Simulation summary

O-modified TiN(100) (8.4 O nm⁻² added to the bare surface), recoil ejection of TiO from the surface, one trajectory at a recoil energy of 16.47 eV, collective outward-normal kick to TiO including bridging ligands, 1 Ti-N, 3 Ti-O and 1 O-Ti surface bonds, Ti 0.25 Å below the highest atom, 0.71 nm² cell, 0 K | r²SCAN molecular dynamics | max. TiO restoring force 6.07 eV/Å | outward normal displacement Δz of TiO at the force maximum 0.970 Å | TiO exit angle relative to the normal as it clears the surface 26 ° | lateral kinetic energy of TiO as it clears the surface 0.22 eV | kinetic energy of the TiO group about its centre of mass as it comes free 0.81 eV | kinetic energy in the slab upon escape of the TiO species 1.68 eV